First-principles data

When Ni3V2Si in R-3m, rhombohedral is calculated with r²SCAN (remark: With all its spins parallel, the crystal lies 12 meV per spin above this order in r2SCAN, which is far less than in the model. So its spins don't follow the model, and none of these values can be relied on), the AFM–PM transition temperature TN is 374 K, the magnon band width is 181 meV, the maximum magnon velocity v_max is 19 km s⁻¹ and the lowest magnon velocity is 16 km s⁻¹.
When Zn2Au2Pt in Cmmm, orthorhombic is calculated with r²SCAN, the main component Vzz of the EFG tensor at Pt is -15.0 ×10²¹ V/m², the platinum electric field gradient (EFG) asymmetry parameter is 0.96, the main component Vzz of the EFG tensor at Au is -10.5 ×10²¹ V/m², the gold electric field gradient (EFG) asymmetry parameter is 0.77, the absolute value of the nuclear quadrupole coupling constant of gold is 139 MHz and the max. NQR freq. (Au) is 76.4 MHz.
We ran r²SCAN on Zr2HfC2 in C2/c, monoclinic and found that its lowest volume plasmon energy Ep is 17.01 eV and its hyperbolic bandwidth is 0.00 eV.
We ran r²SCAN on KSn4P3O12 in R3c, rhombohedral (calculated at 300 K) and found that its cutoff frequency for 90% of the phonon heat transport in 100 nm grains is 119 cm-1.
When the 197Au Mössbauer effect in In2Au2Ag in P4/mbm, tetragonal is calculated with r²SCAN, the electric quadrupole splitting at the gold nucleus is 0.91 mm/s, the main component Vzz of the EFG tensor at Au is 8.18 ×10²¹ V/m² and the gold electric field gradient (EFG) asymmetry parameter is 0.57.
When MoPd12Ga3 in P4/mmm is calculated with r²SCAN, the Curie point Tc is 54 K.
When CsLaHgI6 in C2 is calculated with r2SCAN+rVV10, the main component Vzz of the EFG tensor at Hg is -25.4 ×10²¹ V/m², the mercury electric field gradient (EFG) asymmetry parameter is 0.22, the absolute value of the nuclear quadrupole coupling constant of mercury is 238 MHz and the max. NQR freq. (Hg) is 120 MHz.
We ran r2SCAN+rVV10 with HSE06 band edges on 1L PbI2 contacted by Bi(0001) (remark: this method failed a lab check: a barrier's change between two contacts, against spectra) and found that its electron injection barrier is -0.203 eV.
When Sr6Rh2Au in P-31m is calculated with r²SCAN, the main component Vzz of the EFG tensor at Au is -1.14 ×10²¹ V/m², the gold electric field gradient (EFG) asymmetry parameter is 0.00, the absolute value of the nuclear quadrupole coupling constant of gold is 15.0 MHz and the max. NQR freq. (Au) is 7.52 MHz.
We ran HSE06 + spin-orbit coupling on In0.3125Al0.6875N/Al0.375Ga0.625N on ZnO(0001) (remark: the electron barrier from the first layer into the second missed its lab check) and found that its theoretical Eg(In0.3125Al0.6875N) is 3.193 eV.
We ran r2SCAN+U on RbVO(PO4) (rubidium vanadyl phosphate) in P2_12_12_1, orthorhombic (calculated at 600 K) and found that its specific-heat-weighted anharmonic phonon linewidth in percent of frequency is 4.4.
When HfMnIr2 in Fm-3m is calculated with r²SCAN, the bulk elastic modulus is 216 GPa.